## ZrNb2C3 (space group Immm), neutral N at an interstitial site, 30-atom cell
r²SCAN results
density of states within about 0.4 eV of the Fermi level: 0.297 states/eV per atom

## YRu2Ga2B (space group P4/mmm), neutral B-on-Ga antisite, 24-atom cell
GGA-PBEsol results
density of states within about 0.4 eV of the Fermi level: 0.352 states/eV per atom

## Zn3GeSb4 (space group I-42m), neutral Zn vacancy (site 1 of 2), 32-atom cell
SCAN+rVV10 results
density of states within about 0.4 eV of the Fermi level: 0.450 states/eV per atom

## Sc8As3PTe3 (space group R-3m), neutral As on the Te site, 30-atom cell
r²SCAN+SOC results
density of states within about 0.4 eV of the Fermi level: 0.526 states/eV per atom

## Ir7Pt (space group Fm-3m)
MS-B86bl results
density of states within about 0.4 eV of the Fermi level: 1.061 states/eV per atom

## Sc6Ag5Bi (space group Immm), neutral Ag vacancy (site 1 of 3), 24-atom cell
GGA-PBEsol results
remark: doubtful: it relaxed to a cell whose proportions differ from the given one's by over 8%
density of states within about 0.4 eV of the Fermi level: 1.078 states/eV per atom

## HfSnS3Te (space group P3m1)
r²SCAN+rVV10 results
remark: doubtful
density of states within about 0.4 eV of the Fermi level: 0.217 states/eV per atom

## Mn2FeInN (space group P4/mmm), neutral In vacancy, 30-atom cell
TM results
density of states within about 0.4 eV of the Fermi level: 0.645 states/eV per atom
spin polarisation near the Fermi level: -45.28 %
net spin moment of the cell: 51.59 μB
largest spin moment on one atom: 3.334 μB

## MgScS2 (space group R-3m)
GAM results
density of states within about 0.4 eV of the Fermi level: 0.472 states/eV per atom

## AgCuAl6 (space group Fm-3m)
MS-PBEl results
remark: doubtful
density of states within about 0.4 eV of the Fermi level: 0.381 states/eV per atom

## Ca2Cu3Ge (space group P63/mmc)
GGA-PBEsol results
density of states within about 0.4 eV of the Fermi level: 0.410 states/eV per atom
shear modulus (Hill average): 44.05 GPa
Young's modulus (Hill average): 111.1 GPa
elastic constant C11: 140.3 GPa
elastic constant C12: 50.22 GPa
elastic constant C13: 40.18 GPa

## Ni4AuIn (space group F-43m), Zn dopant on an Au site, 1 in 4
r²SCAN results
remark: not the ground state; doubtful
density of states within about 0.4 eV of the Fermi level: 0.990 states/eV per atom

## BaSrZn2SiSn (space group P3m1)
OFR2 results
density of states within about 0.4 eV of the Fermi level: 0.298 states/eV per atom

## La3B2N4 (space group Immm)
BEEF-vdW results
density of states within about 0.4 eV of the Fermi level: 0.163 states/eV per atom

## Mg2Ag3In (space group Cmmm)
HSE results
density of states within about 0.4 eV of the Fermi level: 0.217 states/eV per atom

## ScZrTe (space group P4/nmm), Hf substituting for Sc, 1 in 8
mBEEF results
density of states within about 0.4 eV of the Fermi level: 0.653 states/eV per atom